Computed values

Q: What does r2SCAN meta-GGA give for Ag2GaAlSe4 [I-4]?
A: The calculated maximum bandgap in the neighbourhood of the Fermi energy is 1.279 eV and the calculated highest occupied to lowest unoccupied eigenvalue gap is 1.279 eV.

Task: estimate the DFT-LDA result for tungsten-site vanadium (site 2 of 2) in W3Cr2N5 [P-6m2] (1 out of 12).
Answer: near-Fermi-level density of states (DOS, window half-width ≈ 0.4 eV) 0.669 states/eV per atom

Task: estimate the PET-OMat-S (machine-learned potential) result for a neutral Te-on-Se antisite (site 1 of 2) in MoSeTe [P-3m1] (36-atom cell, from the pure elements) (remark: doubtful: it includes the strain energy of another functional's geometry).
Answer: E_f 0.60 eV

Task: estimate the GGA-PBEsol result for the (110) facet of TiNb2Mo [F-43m] (4.5 Å thick film).
Answer: vacuum work function 4.46 eV

Task: estimate the mTASK result for PdTeO3 [P2_1/m].
Answer: electron effective mass m* 0.65 m_0

Task: estimate the SCAN+rVV10 result for Sr4Sb2O [I4mm].
Answer: directionally averaged hole effective mass (harmonic mean) 0.310 m_0

Q: What does DFT-LDA give for iron-site osmium in FeSi2 [P4/mmm] (1 out of 8)?
A: The substitutional energy is 1.17 eV.

Task: estimate the BEEF-vdW result for magnesium-site selenium in MgO [Fm-3m] (1 out of 27).
Answer: total spin moment ms of the cell 1.998 μB and maximum site-projected spin moment 0.857 μB